Simulation summary

formula  space group  system  lab value  method  remark  result
Ta5Se2  -  neutral Se vacancy in a sheet, 28-atom cell  -  MS0  -  density of states within about 0.4 eV of the Fermi level 0.648 states/eV per atom
Ti13Co2  P-1  -  -  BEEF-vdW  -  density of states within about 0.4 eV of the Fermi level 1.313 states/eV per atom
Zr3Ti5N8  R-3m  -  -  TASK  -  density of states within about 0.4 eV of the Fermi level 0.370 states/eV per atom
SrPd4In6  I-42m  Zn substituting for Pd, 1 in 12  -  DFT-r2SCAN  -  density of states within about 0.4 eV of the Fermi level 0.382 states/eV per atom
Y$_{2}$SrS$_{3}$  P$\bar{3}$m1  P-on-S substitution (PS) (next to 6 Y), 1 in 12  -  r²SCAN+SOC  -  density of states within about 0.4 eV of the Fermi level 0.285 states/eV per atom
Sc$_{8}$C$_{3}$N  R$\bar{3}$m  neutral Sc vacancy defect (VSc) (next to 2 C and 1 N), 24-atom cell  -  HSE03  -  density of states within about 0.4 eV of the Fermi level 0.484 states/eV per atom
La8SiSb5  I-4  neutral La vacancy (3-fold site), 28-atom cell  -  DFT-r2SCAN  -  density of states within about 0.4 eV of the Fermi level 0.786 states/eV per atom
CuBe$_{3}$S$_{4}$  P$\bar{4}$3m  -  -  DFT (LDA)  -  density of states within about 0.4 eV of the Fermi level 0.511 states/eV per atom
InBi  P4/nmm  Pt substituting for In, 1 in 16  -  DFT-HSE06  -  density of states within about 0.4 eV of the Fermi level 0.345 states/eV per atom
V$_{2}$NiS$_{4}$  P$\bar{1}$  -  -  DFT-PBEsol  -  density of states within about 0.4 eV of the Fermi level 0.683 states/eV per atom
Fe$_{5}$Si$_{3}$  P6$_{3}$/mcm  -  ordered moment = 1.55 μB (D8_8 (Mn5Si3 type), for Fe, 0 K, 6g site)  EV93  -  density of states within about 0.4 eV of the Fermi level 0.837 states/eV per atom; spin polarisation near the Fermi level -52.10 %; largest spin moment on one atom 1.998 μB
Al$_{2}$Co$_{3}$Hf  P$\bar{3}$m1  Ga-on-Co substitution (GaCo) (next to 4 Al and 4 Hf), 1 in 18  -  DFT-PBEsol  -  density of states within about 0.4 eV of the Fermi level 0.553 states/eV per atom; spin polarisation near the Fermi level 11.26 %; net spin moment of the cell 5.471 μB; largest spin moment on one atom 0.634 μB
Mo$_{5}$V$_{3}$N$_{8}$  P$\bar{3}$m1  S-on-N substitution (S$_{N}$) (next to 3 Mo and 3 V), 1 in 16  -  DFT-PBEsol  -  density of states within about 0.4 eV of the Fermi level 0.479 states/eV per atom
Ir$_{4}$FeLa$_{2}$Ge$_{3}$  P$\bar{4}$m2  neutral Ir-on-La antisite defect (IrLa), 30-atom cell  -  DFT-PBEsol  not the ground state  density of states within about 0.4 eV of the Fermi level 0.646 states/eV per atom; spin polarisation near the Fermi level -14.29 %; net spin moment of the cell 8.074 μB; largest spin moment on one atom 2.670 μB
Ba2Sr3Ca4  C2/m  -  -  DFT-r2SCAN  -  density of states within about 0.4 eV of the Fermi level 1.298 states/eV per atom
NbW2Mo3  Cmmm  -  -  DFT-HSE06  -  density of states within about 0.4 eV of the Fermi level 0.349 states/eV per atom
PdHf$_{2}$  Fd$\bar{3}$m  neutral Pd-on-Hf antisite defect (PdHf) (14-fold site), 24-atom cell  -  SOGGA  -  density of states within about 0.4 eV of the Fermi level 0.998 states/eV per atom
Rh$_{3}$V  Pm$\bar{3}$m  -  -  r²SCAN+SOC  -  density of states within about 0.4 eV of the Fermi level 0.672 states/eV per atom
Al$_{3}$Au$_{7}$  P6$_{3}$mc  -  -  DFT-r2SCAN  -  density of states within about 0.4 eV of the Fermi level 0.266 states/eV per atom
Sn$_{2}$Cu$_{2}$Au$_{3}$Ag  Pm  neutral Ag vacancy defect (VAg), 32-atom cell  -  HSEsol  -  density of states within about 0.4 eV of the Fermi level 0.289 states/eV per atom
Zr3PdZn2  P4/mmm  neutral Pd vacancy, 24-atom cell  -  OFR2  -  density of states within about 0.4 eV of the Fermi level 0.824 states/eV per atom
Bi$_{2}$GaLa  P6/mmm  Te-on-Bi substitution (TeBi) (next to 4 Bi and 4 La), 1 in 24  -  DFT-PBEsol  -  density of states within about 0.4 eV of the Fermi level 0.306 states/eV per atom
Fr2RuF6  #164  neutral Ru self-interstitial (Ru_i), supercell size: 27 atoms  -  DFT-r2SCAN  -  density of states within about 0.4 eV of the Fermi level 0.317 states/eV per atom; spin polarisation near the Fermi level -58.33 %; net spin moment of the cell 4.003 μB; largest spin moment on one atom 1.211 μB
Ga$_{3}$PtY$_{4}$  P1  -  -  DFT-r2SCAN  -  density of states within about 0.4 eV of the Fermi level 0.693 states/eV per atom
PtY$_{5}$S$_{4}$  I4/mmm  neutral Pt-on-Y antisite defect (PtY) (next to 6 S), 30-atom cell  -  DFT-PBEsol  -  density of states within about 0.4 eV of the Fermi level 0.462 states/eV per atom
InAuNiPd  Pmmm  neutral Ni-on-In antisite defect (NiIn), 32-atom cell  -  r²SCAN+rVV10  -  density of states within about 0.4 eV of the Fermi level 0.592 states/eV per atom; spin polarisation near the Fermi level -23.24 %; net spin moment of the cell 1.796 μB; largest spin moment on one atom 1.022 μB
Pd$_{6}$Ba$_{2}$SiP  R$\bar{3}$m  neutral Ba vacancy defect (VBa), 30-atom cell  -  r²SCAN+SOC  -  density of states within about 0.4 eV of the Fermi level 0.317 states/eV per atom
Sc4IrPt2Zn  R-3m  La substituting for Sc (8-fold site), 1 in 16  -  DFT-HSE06  -  density of states within about 0.4 eV of the Fermi level 0.393 states/eV per atom
AlSbSe$_{4}$  C2/m  -  -  optB88-vdW  -  density of states within about 0.4 eV of the Fermi level 0.517 states/eV per atom
D019 Ir$_{3}$W  P6$_{3}$/mmc  Mn-on-W substitution (MnW), 25% Mn  -  PBEsol+SOC  -  density of states within about 0.4 eV of the Fermi level 0.652 states/eV per atom; net spin moment of the cell 3.11 μB; largest spin moment on one atom 3.050 μB; largest orbital moment on one atom, in size 0.165 μB
V8AlGe2  C2/m  -  -  DFT-PBEsol  -  density of states within about 0.4 eV of the Fermi level 0.850 states/eV per atom; shear modulus (Hill average) 82.99 GPa; Young's modulus (Hill average) 216.8 GPa; Poisson's ratio (Hill average) 0.306; longitudinal speed of sound in a polycrystal 6.722 km/s; transverse speed of sound in a polycrystal 3.554 km/s
Mg8Rh3Au  C2/m  -  -  DFT-PBEsol  -  density of states within about 0.4 eV of the Fermi level 0.359 states/eV per atom; energy of mixing from Mg2Rh and Mg2Au in the I4/mmm structure 7.259 meV/atom